DFT results

crystal  case  method  remark  result
complex of one oxygen vacancy and 2 hydrogen atoms near the interface of Al₂O₃ on GaN(0001)  0.8 Å into the amorphous Al2O3 from interface 1, the Ga face, (0001), of GaN against Al2O3  r2SCAN  one site in one model; the same calculation in HSE06 missed its lab check  transition level above valence band of GaN (+2/0) 1.66 eV
H-decorated V_O near the interface between SiO₂ and the polar GaN surfaces  1.2 Å into the amorphous SiO2 from interface 1, the Ga face, (0001), of GaN against SiO2  HISS  one site in one model; a metastable level in HSE06; includes a wider rearrangement of the stack; the same calculation in HSE06 missed its lab check  transition level above valence band of GaN (+1/0) 3.76 eV; transition level above valence band of GaN (0/-1) 3.18 eV
Se-for-N substitution at a dangling-bond N back-bonded to two Si, near the Si₃N₄/GaN interface on the polar faces  5.4 Å into the amorphous Si3N4 from interface 1, the Ga face, (0001), of GaN against Si3N4  r2SCAN  one site in one model; the defect moves or rebonds away from this site; the same calculation in HSE06 missed its lab check  transition level above valence band of GaN (+2/0) 0.99 eV
Ga vacancy-H complex in the near-interface region of Al₂SiO₅ on (0001) GaN  3.5 Å into the GaN from interface 1, the Ga face, (0001), of GaN against Al2SiO5  HSE06  one site in one model; a metastable level; the defect moves or rebonds away from this site; includes a wider rearrangement of the stack; a broken-symmetry spin state; this method missed its lab check  transition level above valence band of GaN (+2/+1) 2.93 eV